DFT results

C$_5$H$_4$Br$_2$OS$_2$ (space group C2/c, monoclinic) / r2SCAN+D3(BJ) / hole effective mass m$_h$* harmonically averaged over directions 1.137 m_0